Calculated properties

Q: What does HISS give for the V_O+H complex in a-InGaO with In:Ga = 1:2 (remark: a learned potential made the glass; not checked against measurements; leaves out levels buried in the valence band; some of its traps are shallow in r2SCAN, and may ionise in a larger cell)?
A: The standard deviation over sites of the filled Kohn-Sham defect level (charge -1) is 0.34 eV.

Q: What does HISS give for oxygen vacancy in amorphous Ga–Zn–O (Ga:Zn = 2:1) (remark: a learned potential made the glass; leaves out levels buried in the valence band)?
A: The standard deviation over sites of the filled Kohn-Sham defect level (charge 0) is 0.41 eV.

Task: estimate the HISS result for an O vacancy holding one H in amorphous In-Ga oxide (In:Ga = 2:1) (remark: a learned potential made the glass; not checked against measurements; leaves out levels buried in the valence band; some of its traps are shallow in r2SCAN, and may ionise in a larger cell).
Answer: standard deviation over sites of the filled Kohn-Sham defect level (charge -1) 0.45 eV

Task: estimate the HISS result for substitutional hydrogen on an oxygen site, H_O, in amorphous indium gallium zinc oxide (In:Ga:Zn = 3:1:1) (remark: a learned potential made the glass; not checked against measurements; leaves out levels buried in the valence band; some of its traps are shallow in r2SCAN, and may ionise in a larger cell).
Answer: standard deviation over sites of the filled Kohn-Sham defect level (charge -1) 0.43 eV

Q: What does r2SCAN meta-GGA give for an O vacancy holding one H in amorphous In-Zn oxide (In:Zn = 1:1) (remark: a learned potential made the glass; not checked against measurements; leaves out levels buried in the valence band; some of its traps are shallow in r2SCAN, and may ionise in a larger cell)?
A: The standard deviation over sites of the filled Kohn-Sham defect level (charge -1) is 0.17 eV.

Task: estimate the r2SCAN meta-GGA result for H interstitial in low-density amorphous InGaZnO4 (5.53 g/cm³) (remark: a learned potential made the glass; not checked against measurements; leaves out levels buried in the valence band; some of its traps are shallow in r2SCAN, and may ionise in a larger cell).
Answer: standard deviation over sites of the filled Kohn-Sham defect level (charge -1, as a hydroxyl beside two trapped electrons) 0.31 eV

Q: What does r2SCAN meta-GGA give for substitutional hydrogen on an oxygen site, H_O, in amorphous indium gallium zinc oxide (In:Ga:Zn = 2:1:2) (remark: a learned potential made the glass; not checked against measurements; leaves out levels buried in the valence band; some of its traps are shallow in r2SCAN, and may ionise in a larger cell)?
A: The standard deviation over sites of the filled Kohn-Sham defect level (charge -1) is 0.25 eV.

Task: estimate the HISS result for hydrogen interstitial defect in a-In-Ga-O, In/Ga = 3/1 (remark: a learned potential made the glass; not checked against measurements; leaves out levels buried in the valence band; some of its traps are shallow in r2SCAN, and may ionise in a larger cell).
Answer: standard deviation over sites of the filled Kohn-Sham defect level (charge -1, as a hydroxyl beside two trapped electrons) 0.46 eV

Q: What does r2SCAN meta-GGA give for O-vacancy defect in a-In-Ga-Zn-O of metal composition In:Ga:Zn = 5:1:3 (atomic) (remark: a learned potential made the glass; probably too shallow; leaves out levels buried in the valence band; some of its traps are shallow in r2SCAN, and may ionise in a larger cell)?
A: The standard deviation over sites of the filled Kohn-Sham defect level (charge 0) is 0.27 eV.

Task: estimate the HISS result for the V_O+H complex in a-GaZnO with Ga:Zn = 1:5 (remark: a learned potential made the glass; not checked against measurements; leaves out levels buried in the valence band; some of its traps are shallow in r2SCAN, and may ionise in a larger cell).
Answer: standard deviation over sites of the filled Kohn-Sham defect level (charge -1) 0.55 eV

Q: What does r2SCAN meta-GGA give for hydrogen interstitial defect in a-In-Zn-O, In/Zn = 2/1 (remark: a learned potential made the glass; not checked against measurements; leaves out levels buried in the valence band; some of its traps are shallow in r2SCAN, and may ionise in a larger cell)?
A: The standard deviation over sites of the filled Kohn-Sham defect level (charge -1, as a hydroxyl beside two trapped electrons) is 0.29 eV.

Task: estimate the r2SCAN meta-GGA result for hydrogen interstitial defect in a-Ga-Zn-O, Ga/Zn = 1/1 (remark: a learned potential made the glass; not checked against measurements; leaves out levels buried in the valence band; some of its traps are shallow in r2SCAN, and may ionise in a larger cell).
Answer: standard deviation over sites of the filled Kohn-Sham defect level (charge -1, as a hydroxyl beside two trapped electrons) 0.33 eV

Task: estimate the HISS result for substitutional hydrogen on an oxygen site, H_O, in amorphous indium gallium zinc oxide (In:Ga:Zn = 1:3:2) (remark: a learned potential made the glass; not checked against measurements; leaves out levels buried in the valence band; some of its traps are shallow in r2SCAN, and may ionise in a larger cell).
Answer: standard deviation over sites of the filled Kohn-Sham defect level (charge -1) 0.55 eV

Q: What does DD-PBE0 give for substitutional hydrogen on an oxygen site, H_O, in amorphous indium gallium zinc oxide (In:Ga:Zn = 4:2:3) (remark: a learned potential made the glass; not checked against measurements; leaves out levels buried in the valence band; some of its traps are shallow in r2SCAN, and may ionise in a larger cell)?
A: The standard deviation over sites of the filled Kohn-Sham defect level (charge -1) is 0.33 eV.

Q: What does HSE06 (relaxed in HSE06) give for an O vacancy in amorphous In-Zn oxide (In:Zn = 1:2) (remark: a learned potential made the glass; probably too shallow; leaves out levels buried in the valence band; some of its traps are shallow in r2SCAN, and may ionise in a larger cell)?
A: The standard deviation over sites of the filled Kohn-Sham defect level (charge 0) is 0.30 eV.

Q: What does r2SCAN meta-GGA give for O-vacancy defect in a-In-Ga-Zn-O of metal composition In:Ga:Zn = 3:1:2 (atomic) (remark: a learned potential made the glass; probably too shallow; leaves out levels buried in the valence band; some of its traps are shallow in r2SCAN, and may ionise in a larger cell)?
A: The standard deviation over sites of the filled Kohn-Sham defect level (charge 0) is 0.30 eV.

Q: What does r2SCAN meta-GGA give for O-vacancy defect in a-In-Ga-Zn-O of metal composition In:Ga:Zn = 2:1:1 (atomic) (remark: a learned potential made the glass; probably too shallow; leaves out levels buried in the valence band; some of its traps are shallow in r2SCAN, and may ionise in a larger cell)?
A: The standard deviation over sites of the filled Kohn-Sham defect level (charge 0) is 0.27 eV.

Q: What does HSE06 hybrid DFT give for an O vacancy holding one H in amorphous In-Ga oxide (In:Ga = 1:1) (remark: a learned potential made the glass; not checked against measurements; leaves out levels buried in the valence band; some of its traps are shallow in r2SCAN, and may ionise in a larger cell)?
A: The standard deviation over sites of the filled Kohn-Sham defect level (charge -1) is 0.47 eV.

Task: estimate the r2SCAN meta-GGA result for oxygen vacancy in amorphous In–Ga–O (In:Ga = 1:5) (remark: a learned potential made the glass; probably too shallow; leaves out levels buried in the valence band).
Answer: standard deviation over sites of the filled Kohn-Sham defect level (charge 0) 0.35 eV

Task: estimate the HSE06 hybrid DFT result for interstitial H in amorphous In-Ga-Zn oxide (In:Ga:Zn = 1:1:4) (remark: a learned potential made the glass; not checked against measurements; leaves out levels buried in the valence band; some of its traps are shallow in r2SCAN, and may ionise in a larger cell).
Answer: standard deviation over sites of the filled Kohn-Sham defect level (charge -1, as a hydroxyl beside two trapped electrons) 0.50 eV

Task: estimate the DD-PBE0 result for O-vacancy defect in a-In-Ga-Zn-O of metal composition In:Ga:Zn = 1:2:1 (atomic) (remark: a learned potential made the glass; may be too deep; leaves out levels buried in the valence band).
Answer: standard deviation over sites of the filled Kohn-Sham defect level (charge 0) 0.35 eV

Q: What does DD-PBE0 give for O-vacancy defect in a-In-Ga-Zn-O of metal composition In:Ga:Zn = 5:1:6 (atomic) (remark: a learned potential made the glass; may be too deep; leaves out levels buried in the valence band; some of its traps are shallow in r2SCAN, and may ionise in a larger cell)?
A: The standard deviation over sites of the filled Kohn-Sham defect level (charge 0) is 0.42 eV.

Q: What does HISS give for interstitial H in amorphous In-Ga-Zn oxide (In:Ga:Zn = 2:1:3) (remark: a learned potential made the glass; not checked against measurements; leaves out levels buried in the valence band; some of its traps are shallow in r2SCAN, and may ionise in a larger cell)?
A: The standard deviation over sites of the filled Kohn-Sham defect level (charge -1, as a hydroxyl beside two trapped electrons) is 0.58 eV.

Q: What does HSE06 (relaxed in HSE06) give for H at an interstitial site in a-In2O3 (remark: a learned potential made the glass; not checked against measurements; leaves out levels buried in the valence band; some of its traps are shallow in r2SCAN, and may ionise in a larger cell)?
A: The standard deviation over sites of the filled Kohn-Sham defect level (charge -1, as a hydroxyl beside two trapped electrons) is 0.24 eV.

Task: estimate the HSE06 (relaxed in HSE06) result for hydrogen interstitial defect in a-In-Zn-O, In/Zn = 5/1 (remark: a learned potential made the glass; not checked against measurements; leaves out levels buried in the valence band; some of its traps are shallow in r2SCAN, and may ionise in a larger cell).
Answer: standard deviation over sites of the filled Kohn-Sham defect level (charge -1, as a hydroxyl beside two trapped electrons) 0.22 eV

Q: What does DD-PBE0 give for substitutional hydrogen on an oxygen site, H_O, in amorphous indium gallium zinc oxide (In:Ga:Zn = 2:3:1) (remark: a learned potential made the glass; not checked against measurements; leaves out levels buried in the valence band; some of its traps are shallow in r2SCAN, and may ionise in a larger cell)?
A: The standard deviation over sites of the filled Kohn-Sham defect level (charge -1) is 0.43 eV.

Q: What does r2SCAN meta-GGA give for substitutional hydrogen on an oxygen site, H_O, in amorphous indium gallium zinc oxide (In:Ga:Zn = 10:1:1) (remark: a learned potential made the glass; not checked against measurements; leaves out levels buried in the valence band; some of its traps are shallow in r2SCAN, and may ionise in a larger cell)?
A: The standard deviation over sites of the filled Kohn-Sham defect level (charge -1) is 0.21 eV.

Task: estimate the DD-PBE0 result for an O vacancy holding one H in amorphous Ga-Zn oxide (Ga:Zn = 5:1) (remark: a learned potential made the glass; not checked against measurements; leaves out levels buried in the valence band).
Answer: standard deviation over sites of the filled Kohn-Sham defect level (charge -1) 0.33 eV

Q: What does HSE06 (relaxed in HSE06) give for H at an interstitial site in a-Ga2O3 (remark: a learned potential made the glass; not checked against measurements; leaves out levels buried in the valence band; some of its traps are shallow in r2SCAN, and may ionise in a larger cell)?
A: The standard deviation over sites of the filled Kohn-Sham defect level (charge -1, as a hydroxyl beside two trapped electrons) is 0.43 eV.

Task: estimate the DD-PBE0 result for substitutional hydrogen on an oxygen site, H_O, in amorphous indium gallium zinc oxide (In:Ga:Zn = 1:3:6) (remark: a learned potential made the glass; not checked against measurements; leaves out levels buried in the valence band; some of its traps are shallow in r2SCAN, and may ionise in a larger cell).
Answer: standard deviation over sites of the filled Kohn-Sham defect level (charge -1) 0.48 eV